Simulation summary

RbSmS2 [R-3m], holes by r²SCAN + SOC -> Seebeck coefficient α for a doping density of 1e+18/cm³ at 900 K 737 μV K⁻¹, Seebeck coefficient α for a doping density of 1e+19/cm³ at 900 K 539 μV K⁻¹, Seebeck coefficient α for a doping density of 1e+20/cm³ at 900 K 346 μV K⁻¹, Seebeck coefficient α for a doping density of 1e+21/cm³ at 900 K 184 μV K⁻¹
LiB2N2H11 [P21/c], electrons by HSE06 + SOC -> Seebeck coefficient α for a doping density of 1e+18/cm³ at 900 K -749 μV K⁻¹, Seebeck coefficient α for a doping density of 1e+19/cm³ at 900 K -550 μV K⁻¹, Seebeck coefficient α for a doping density of 1e+20/cm³ at 900 K -353 μV K⁻¹, Seebeck coefficient α for a doping density of 1e+21/cm³ at 900 K -160 μV K⁻¹
MgCa2SbN [P4/mmm, tetragonal], electron carriers by r²SCAN + SOC (remark: The undoped crystal's own electrons and holes change the coefficient by 10 μV/K or more up to 10¹⁹ per cm³ at 300 K, up to 10¹⁹ at 600 K and up to 10²⁰ at 900 K, and the second set's often at heavier doping and lower temperature too. Those values, of which some even have their sign reversed, hang on the gap, and on giving electrons and holes the same relaxation time. r2SCAN usually makes a gap too narrow. HSE06 gives these bands a gap of 0.05 eV) -> Seebeck coefficient α for a doping density of 1e+18/cm³ at 900 K 18 μV K⁻¹, Seebeck coefficient α for a doping density of 1e+19/cm³ at 900 K -12 μV K⁻¹, Seebeck coefficient α for a doping density of 1e+20/cm³ at 900 K -106 μV K⁻¹
IrDySi3 [I4mm, tetragonal], free holes by HSE06 -> Seebeck coefficient α for a doping density of 1e+18/cm³ at 900 K 5 μV K⁻¹, Seebeck coefficient α for a doping density of 1e+19/cm³ at 900 K 5 μV K⁻¹, Seebeck coefficient α for a doping density of 1e+20/cm³ at 900 K 5 μV K⁻¹, Seebeck coefficient α for a doping density of 1e+21/cm³ at 900 K 4 μV K⁻¹
vacancy-ordered double perovskite SnCs2Cl6, free holes by HSE06 + SOC -> Seebeck coefficient α for a doping density of 1e+18/cm³ at 900 K 837 μV K⁻¹, Seebeck coefficient α for a doping density of 1e+19/cm³ at 900 K 639 μV K⁻¹, Seebeck coefficient α for a doping density of 1e+20/cm³ at 900 K 441 μV K⁻¹, Seebeck coefficient α for a doping density of 1e+21/cm³ at 900 K 245 μV K⁻¹
TaCu3Se2S2 [Cmm2, orthorhombic], electron carriers by HSE06 + SOC -> Seebeck coefficient α for a doping density of 1e+18/cm³ at 900 K -747 μV K⁻¹, Seebeck coefficient α for a doping density of 1e+19/cm³ at 900 K -548 μV K⁻¹, Seebeck coefficient α for a doping density of 1e+20/cm³ at 900 K -350 μV K⁻¹, Seebeck coefficient α for a doping density of 1e+21/cm³ at 900 K -154 μV K⁻¹
PbSe2 [I4/mcm, tetragonal], free holes by HSE06 + SOC -> Seebeck coefficient α for a doping density of 1e+18/cm³ at 900 K -44 μV K⁻¹, Seebeck coefficient α for a doping density of 1e+19/cm³ at 900 K -23 μV K⁻¹, Seebeck coefficient α for a doping density of 1e+20/cm³ at 900 K 120 μV K⁻¹, Seebeck coefficient α for a doping density of 1e+21/cm³ at 900 K 78 μV K⁻¹
ScSr2SbO6 [P2_1/c, monoclinic], free holes by r²SCAN + SOC -> Seebeck coefficient α for a doping density of 1e+18/cm³ at 900 K 857 μV K⁻¹, Seebeck coefficient α for a doping density of 1e+19/cm³ at 900 K 659 μV K⁻¹, Seebeck coefficient α for a doping density of 1e+20/cm³ at 900 K 461 μV K⁻¹, Seebeck coefficient α for a doping density of 1e+21/cm³ at 900 K 263 μV K⁻¹
Cu3AsSe2S2 [C2, monoclinic], electron carriers by HSE06 + SOC -> Seebeck coefficient α for a doping density of 1e+18/cm³ at 900 K 24 μV K⁻¹, Seebeck coefficient α for a doping density of 1e+19/cm³ at 900 K -30 μV K⁻¹, Seebeck coefficient α for a doping density of 1e+20/cm³ at 900 K -178 μV K⁻¹, Seebeck coefficient α for a doping density of 1e+21/cm³ at 900 K -83 μV K⁻¹
CdCu2SiSe4 [I-42m, tetragonal], free holes by HSE06 + SOC -> Seebeck coefficient α for a doping density of 1e+18/cm³ at 900 K 720 μV K⁻¹, Seebeck coefficient α for a doping density of 1e+19/cm³ at 900 K 522 μV K⁻¹, Seebeck coefficient α for a doping density of 1e+20/cm³ at 900 K 330 μV K⁻¹, Seebeck coefficient α for a doping density of 1e+21/cm³ at 900 K 166 μV K⁻¹
Fe4TiSi3 [P4/mmm, tetragonal], free holes by r²SCAN + SOC (remark: The undoped crystal's own electrons and holes change the coefficient by 10 μV/K or more up to 10¹⁹ per cm³ at 300 K, up to 10²⁰ at 600 K and up to 10²⁰ at 900 K, and the second set's often at heavier doping and lower temperature too. Those values hang on the gap, and on giving electrons and holes the same relaxation time. HSE06 gives these bands a gap of 1.10 eV) -> Seebeck coefficient α for a doping density of 1e+18/cm³ at 900 K 129 μV K⁻¹, Seebeck coefficient α for a doping density of 1e+19/cm³ at 900 K 131 μV K⁻¹, Seebeck coefficient α for a doping density of 1e+20/cm³ at 900 K 142 μV K⁻¹, Seebeck coefficient α for a doping density of 1e+21/cm³ at 900 K 91 μV K⁻¹
Ag5PTe2S4 [Amm2, orthorhombic], electron carriers by r²SCAN + SOC (remark: The undoped crystal's own electrons and holes change the coefficient by 10 μV/K or more up to 10²⁰ per cm³ at 300 K, up to 10²⁰ at 600 K and up to 10²⁰ at 900 K, and the second set's often at heavier doping and lower temperature too. Those values hang on the overlap, and on giving electrons and holes the same relaxation time. r2SCAN can close a real gap. HSE06 gives these bands a gap of 0.16 eV) -> Seebeck coefficient α for a doping density of 1e+18/cm³ at 900 K -60 μV K⁻¹, Seebeck coefficient α for a doping density of 1e+19/cm³ at 900 K -62 μV K⁻¹, Seebeck coefficient α for a doping density of 1e+20/cm³ at 900 K -72 μV K⁻¹, Seebeck coefficient α for a doping density of 1e+21/cm³ at 900 K -12 μV K⁻¹
GaLiSi2O6 clinopyroxene [C2/c, monoclinic], free holes by r²SCAN + SOC -> Seebeck coefficient α for a doping density of 1e+18/cm³ at 900 K 839 μV K⁻¹, Seebeck coefficient α for a doping density of 1e+19/cm³ at 900 K 640 μV K⁻¹, Seebeck coefficient α for a doping density of 1e+20/cm³ at 900 K 442 μV K⁻¹, Seebeck coefficient α for a doping density of 1e+21/cm³ at 900 K 245 μV K⁻¹
double perovskite TaAlCa2O6, free holes by r²SCAN + SOC -> Seebeck coefficient α for a doping density of 1e+18/cm³ at 900 K 900 μV K⁻¹, Seebeck coefficient α for a doping density of 1e+19/cm³ at 900 K 702 μV K⁻¹, Seebeck coefficient α for a doping density of 1e+20/cm³ at 900 K 504 μV K⁻¹, Seebeck coefficient α for a doping density of 1e+21/cm³ at 900 K 306 μV K⁻¹
niningerite (MgS), electron carriers by HSE06 + SOC -> Seebeck coefficient α for a doping density of 1e+18/cm³ at 900 K -597 μV K⁻¹, Seebeck coefficient α for a doping density of 1e+19/cm³ at 900 K -400 μV K⁻¹, Seebeck coefficient α for a doping density of 1e+20/cm³ at 900 K -210 μV K⁻¹, Seebeck coefficient α for a doping density of 1e+21/cm³ at 900 K -71 μV K⁻¹
Bi2Mg2Sr [P-3m1, trigonal], electron carriers by r²SCAN + SOC (remark: The undoped crystal's own electrons and holes change the coefficient by 10 μV/K or more up to 10¹⁸ per cm³ at 600 K and up to 10¹⁹ at 900 K, and the second set's often at heavier doping and lower temperature too. Those values hang on the gap, and on giving electrons and holes the same relaxation time. r2SCAN usually makes a gap too narrow. HSE06 gives these bands a gap of 0.50 eV) -> Seebeck coefficient α for a doping density of 1e+18/cm³ at 900 K -217 μV K⁻¹, Seebeck coefficient α for a doping density of 1e+19/cm³ at 900 K -437 μV K⁻¹, Seebeck coefficient α for a doping density of 1e+20/cm³ at 900 K -272 μV K⁻¹, Seebeck coefficient α for a doping density of 1e+21/cm³ at 900 K -103 μV K⁻¹
BaSb2B4O12 [C2/c, monoclinic], electron carriers by r²SCAN + SOC -> Seebeck coefficient α for a doping density of 1e+18/cm³ at 900 K -595 μV K⁻¹, Seebeck coefficient α for a doping density of 1e+19/cm³ at 900 K -398 μV K⁻¹, Seebeck coefficient α for a doping density of 1e+20/cm³ at 900 K -209 μV K⁻¹, Seebeck coefficient α for a doping density of 1e+21/cm³ at 900 K -56 μV K⁻¹
HfIn3F7 [Cm, monoclinic], free holes by r²SCAN + SOC -> Seebeck coefficient α for a doping density of 1e+18/cm³ at 900 K 743 μV K⁻¹, Seebeck coefficient α for a doping density of 1e+19/cm³ at 900 K 545 μV K⁻¹, Seebeck coefficient α for a doping density of 1e+20/cm³ at 900 K 346 μV K⁻¹, Seebeck coefficient α for a doping density of 1e+21/cm³ at 900 K 148 μV K⁻¹
ZnCu2Sr2O2S2 [I4/mmm, tetragonal], free holes by r²SCAN + SOC -> Seebeck coefficient α for a doping density of 1e+18/cm³ at 900 K 643 μV K⁻¹, Seebeck coefficient α for a doping density of 1e+19/cm³ at 900 K 446 μV K⁻¹, Seebeck coefficient α for a doping density of 1e+20/cm³ at 900 K 253 μV K⁻¹, Seebeck coefficient α for a doping density of 1e+21/cm³ at 900 K 118 μV K⁻¹
α-Hf2O9P2, free holes by r²SCAN + SOC -> Seebeck coefficient α for a doping density of 1e+18/cm³ at 900 K 814 μV K⁻¹, Seebeck coefficient α for a doping density of 1e+19/cm³ at 900 K 616 μV K⁻¹, Seebeck coefficient α for a doping density of 1e+20/cm³ at 900 K 418 μV K⁻¹, Seebeck coefficient α for a doping density of 1e+21/cm³ at 900 K 220 μV K⁻¹
Ag2ZnGeTe4 [I-4], electrons by HSE06 + SOC -> Seebeck coefficient α for a doping density of 1e+18/cm³ at 900 K -415 μV K⁻¹, Seebeck coefficient α for a doping density of 1e+19/cm³ at 900 K -373 μV K⁻¹, Seebeck coefficient α for a doping density of 1e+20/cm³ at 900 K -197 μV K⁻¹, Seebeck coefficient α for a doping density of 1e+21/cm³ at 900 K -75 μV K⁻¹
CdMgTeSe [R3m, rhombohedral], free holes by r²SCAN + SOC -> Seebeck coefficient α for a doping density of 1e+18/cm³ at 900 K 581 μV K⁻¹, Seebeck coefficient α for a doping density of 1e+19/cm³ at 900 K 384 μV K⁻¹, Seebeck coefficient α for a doping density of 1e+20/cm³ at 900 K 195 μV K⁻¹, Seebeck coefficient α for a doping density of 1e+21/cm³ at 900 K 72 μV K⁻¹
cubic MgO2, free holes by r²SCAN + SOC -> Seebeck coefficient α for a doping density of 1e+18/cm³ at 900 K 884 μV K⁻¹, Seebeck coefficient α for a doping density of 1e+19/cm³ at 900 K 686 μV K⁻¹, Seebeck coefficient α for a doping density of 1e+20/cm³ at 900 K 488 μV K⁻¹, Seebeck coefficient α for a doping density of 1e+21/cm³ at 900 K 290 μV K⁻¹
CsH2PO2 [Pnma, orthorhombic], free holes by r²SCAN + SOC (remark: The holes are so heavy that they may hop rather than move in bands, which the calculation assumes) -> Seebeck coefficient α for a doping density of 1e+18/cm³ at 900 K 825 μV K⁻¹, Seebeck coefficient α for a doping density of 1e+19/cm³ at 900 K 626 μV K⁻¹, Seebeck coefficient α for a doping density of 1e+20/cm³ at 900 K 428 μV K⁻¹, Seebeck coefficient α for a doping density of 1e+21/cm³ at 900 K 227 μV K⁻¹
Tl3SbS4 [P-1, triclinic], electron carriers by HSE06 + SOC -> Seebeck coefficient α for a doping density of 1e+18/cm³ at 900 K -595 μV K⁻¹, Seebeck coefficient α for a doping density of 1e+19/cm³ at 900 K -398 μV K⁻¹, Seebeck coefficient α for a doping density of 1e+20/cm³ at 900 K -214 μV K⁻¹, Seebeck coefficient α for a doping density of 1e+21/cm³ at 900 K -78 μV K⁻¹
Ba2CaSnSe4 [P2/m], holes by HSE06 + SOC -> Seebeck coefficient α for a doping density of 1e+18/cm³ at 900 K 729 μV K⁻¹, Seebeck coefficient α for a doping density of 1e+19/cm³ at 900 K 531 μV K⁻¹, Seebeck coefficient α for a doping density of 1e+20/cm³ at 900 K 335 μV K⁻¹, Seebeck coefficient α for a doping density of 1e+21/cm³ at 900 K 148 μV K⁻¹
CaCl2·2H2O [Pbcn], electrons by HSE06 + SOC -> Seebeck coefficient α for a doping density of 1e+18/cm³ at 900 K -536 μV K⁻¹, Seebeck coefficient α for a doping density of 1e+19/cm³ at 900 K -339 μV K⁻¹, Seebeck coefficient α for a doping density of 1e+20/cm³ at 900 K -158 μV K⁻¹
BiAsS3 [Pnma, orthorhombic], free holes by HSE06 + SOC -> Seebeck coefficient α for a doping density of 1e+18/cm³ at 900 K 710 μV K⁻¹, Seebeck coefficient α for a doping density of 1e+19/cm³ at 900 K 540 μV K⁻¹, Seebeck coefficient α for a doping density of 1e+20/cm³ at 900 K 343 μV K⁻¹, Seebeck coefficient α for a doping density of 1e+21/cm³ at 900 K 150 μV K⁻¹
GaInZn2O5 [P6_3/mmc, hexagonal], electron carriers by HSE06 + SOC -> Seebeck coefficient α for a doping density of 1e+18/cm³ at 900 K -468 μV K⁻¹, Seebeck coefficient α for a doping density of 1e+19/cm³ at 900 K -274 μV K⁻¹, Seebeck coefficient α for a doping density of 1e+20/cm³ at 900 K -107 μV K⁻¹
Mo2AgLaO8 [I-4, tetragonal], electron carriers by r²SCAN + SOC -> Seebeck coefficient α for a doping density of 1e+18/cm³ at 900 K -739 μV K⁻¹, Seebeck coefficient α for a doping density of 1e+19/cm³ at 900 K -541 μV K⁻¹, Seebeck coefficient α for a doping density of 1e+20/cm³ at 900 K -343 μV K⁻¹, Seebeck coefficient α for a doping density of 1e+21/cm³ at 900 K -151 μV K⁻¹
half-Heusler BiPtHo, electron carriers by HSE06 -> Seebeck coefficient α for a doping density of 1e+18/cm³ at 900 K 40 μV K⁻¹, Seebeck coefficient α for a doping density of 1e+19/cm³ at 900 K 9 μV K⁻¹, Seebeck coefficient α for a doping density of 1e+20/cm³ at 900 K -117 μV K⁻¹
Sc6TeO12 [R-3, rhombohedral], electron carriers by HSE06 + SOC -> Seebeck coefficient α for a doping density of 1e+18/cm³ at 900 K -725 μV K⁻¹, Seebeck coefficient α for a doping density of 1e+19/cm³ at 900 K -527 μV K⁻¹, Seebeck coefficient α for a doping density of 1e+20/cm³ at 900 K -330 μV K⁻¹, Seebeck coefficient α for a doping density of 1e+21/cm³ at 900 K -138 μV K⁻¹